| crystal | space group | method | calculated band gap [eV] |
|---|---|---|---|
| rhombohedral Cd5Mg2Se7 | R3m, #160 | HSE06 hybrid DFT | 1.88 |